Simulation summary

mBJ gives hexagonal LiSrSb in P6₃/mmc a hole mass (harmonic mean over directions) of 0.263 m_e and a median energy of the optical transitions of 3.566 eV.
r2SCAN+D3(BJ)-ATM predicts that rhombohedral AgLiSn₂Br₆ in R3 (on the lattice of NaLiSn2Br6) has a lowest optical phonon at the zone centre (negative if imaginary) of 35.04 cm⁻¹, a mean electronic relative permittivity of 4.407, a long-wavelength refractive index (mean over directions) of 2.099 and a birefringence (extraordinary less ordinary index) of -0.031.
MACE-MPA-0 (machine-learned potential) gives D022 VPd3 in I4/mmm (-2% biaxial strain in the (001) plane) an energy relative to the unstrained cell of 9.188 meV/atom and a mean in-plane stress, positive in tension of -5.231 GPa.
DFT-PBEsol gives orthorhombic Pb₂AlNbO₆ in Pmm2 a bulk modulus of 158 GPa.